HfWSi2C4 (space group P3m1), Ge on the C site (next to 4 Si), 1/16 substitution / HISS / density of states N(E) averaged over approximately E_F ± 0.4 eV: 0.262 states/eV per atom
TiZnBi, slab cut parallel to the (001) plane, t_film ≈ 14 Å, surface ∥ parent {001}_tet, Sb replacing the outermost Bi / hybrid DFT (HSE06) / electron work function: 4.4 eV
Sc4CoZnGa2 (space group R-3m), neutral Ga-on-Sc antisite (14-fold site), 32-atom cell / vdW-DF-cx / density of states N(E) averaged over approximately E_F ± 0.4 eV: 0.605 states/eV per atom / electron spin polarization in an energy window around E_F: -0.24 % / total magnetization of the cell: 2.126 μB / largest single-site spin moment (m_max): 1.003 μB
Au3Ag3In2 (space group P3m1), neutral In monovacancy (next to 3 Ag and 6 In), 32-site supercell, all Δμ = 0 relative to the elemental phases / TM (remark: doubtful: it includes the strain energy of another functional's geometry) / E_f: 0.4 eV
ordered AgInS0.5Se1.5 (space group C2), Cl on the S site, 1/4 substitution / DFT (r2SCAN) / substitution energy E_sub: 0.5 eV
Y6Ge2SbSe3 (space group P-1), neutral Ge monovacancy, cell size N_atoms = 36 / rMS-RPBEl / density of states N(E) averaged over approximately E_F ± 0.4 eV: 0.293 states/eV per atom
CaMgGe(001) surface (space group Pnma), thickness t = 16.6 Å / DFT (LDA) (remark: doubtful: it includes the strain energy of another functional's geometry) / γ_surf: 1.0 J/m^2
Mn2Co21B6 (space group Fm-3m) / DFT (r2SCAN) / lattice parameter along the a axis: 10.41 angstrom
Zr2CuZn6, slab cut parallel to the (0001) plane, approximately 11 Å thick, indexed in the unit cell of the ordered structure / N12 / electron work function: 4.1 eV
BaV3O8 (space group R-3), N on the O site (3-fold site), 1/24 substitution / HSEsol / total magnetization of the cell: 2 μB / largest single-site spin moment (m_max): 0.813 μB
Zr5Sb3Se (space group P63/mcm), P on the Se site, 1/4 substitution / DFT (r2SCAN) / density of states N(E) averaged over approximately E_F ± 0.4 eV: 0.558 states/eV per atom
Y5Zn (space group P4/mmm) / DFT (PBEsol) / density of states N(E) averaged over approximately E_F ± 0.2 eV: 1.300 states/eV per atom
TaVSe5 (space group Pmn21) / HSE06+D3 / computed E_gap: 1.2 eV
Ag2Al(100) surface (space group P4/nmm), thickness t = 10.0 Å / r²SCAN+rVV10 / computed E_gap: 0.0 eV
Co2Ge (space group Pnma) / r²SCAN+rVV10 / net spin moment: 0.6 Bohr magnetons per atom
PbFCl-type GdOCl(100) surface, thickness t = 9.7 Å / HSE03 / E_vac − E_VBM: 6.4 eV